First-principles data

GGA-PBEsol predicts that tantalum replacing vanadium in Zr2V3Ir in R-3m, no. 166 (1 out of 12) has an electronic density of states near the Fermi level (within about 0.4 eV) of 0.881 states/eV per atom.

HISS predicts that chromium replacing tungsten (site 3 of 3) in Ta6W5Al in C2/m, no. 12 (1 out of 10) has an electronic density of states near the Fermi level (within about 0.4 eV) of 0.586 states/eV per atom.

r²SCAN predicts that a neutral Ni vacancy (site 1 of 5) in FeNi14Si in P4/mmm (32-atom cell) has an electronic density of states near the Fermi level (within about 0.4 eV) of 0.909 states/eV per atom, a spin polarization near the Fermi level of -61.23 %, a cell spin magnetic moment of 22.87 Bohr magnetons and a highest spin moment of any atom of 3.146 Bohr magnetons.

LDA gives indium replacing tin in NiAs-type SnCu (25% In substitution) an electronic density of states near the Fermi level (within about 0.4 eV) of 0.315 states/eV per atom.

HSE gives CaMo2O4 in Cmcm, no. 63 an electronic density of states near the Fermi level (within about 0.4 eV) of 0.179 states/eV per atom.

rVV10 gives a neutral vacancy on the platinum sublattice (next to 6 Te) in PtSeTe in P-3m1, no. 164 (simulation box of 36 atoms) an electronic density of states near the Fermi level (within about 0.4 eV) of 0.449 states/eV per atom.

BEEF-vdW predicts that a free-standing 2D crystal of AgBrCl has an electronic density of states near the Fermi level (within about 0.4 eV) of 0.783 states/eV per atom.

LDA gives Ta12S23Br in P31m, no. 157 an electronic density of states near the Fermi level (within about 0.4 eV) of 0.554 states/eV per atom.

HSE predicts that MgMnSn4 in Fmmm, no. 69 has an electronic density of states near the Fermi level (within about 0.4 eV) of 0.418 states/eV per atom and a highest spin moment of any atom of 4.108 Bohr magnetons.

HSE12s gives Cu5AlP in P4/mmm, no. 123 an electronic density of states near the Fermi level (within about 0.4 eV) of 0.229 states/eV per atom.

rev-vdW-DF2 predicts that Sc2SbBi in R-3m has an electronic density of states near the Fermi level (within about 0.4 eV) of 0.227 states/eV per atom.

r2SCAN+SOC predicts that tin replacing indium in Ti2InN MAX phase (1 out of 8) has an electronic density of states near the Fermi level (within about 0.4 eV) of 0.518 states/eV per atom.

HSE gives the neutral carbon interstitial in Sc3ZnO in P6_3/m, no. 176 (simulation box of 30 atoms) an electronic density of states near the Fermi level (within about 0.4 eV) of 0.561 states/eV per atom.

HSE gives mercury replacing zinc (next to 2 Au, 6 Mg and 2 Zn) in Mg3Au2Zn4 in C2/m, no. 12 (1 out of 16) an electronic density of states near the Fermi level (within about 0.4 eV) of 0.273 states/eV per atom.

HSE predicts that platinum replacing cobalt (site 2 of 2) in Co6Hf2ZrSi6 in C2/m, no. 12 (1 out of 12) has an electronic density of states near the Fermi level (within about 0.4 eV) of 0.297 states/eV per atom.

OFR2 gives Hf3Nb3CoSb2 in P-62m, no. 189 an electronic density of states near the Fermi level (within about 0.4 eV) of 0.567 states/eV per atom.